With DFT (LDA), we obtain for the ordered AlP₀.₅As₀.₅ (112̄0) surface [No. 160] (9.9-Å-thick slab) a CBM depth below vacuum of 4.9 eV.
With LAK, we obtain for the (010) surface of HfZrO4 [Pmmn] (3.6 Å film) a CBM depth below vacuum of 2.2 eV.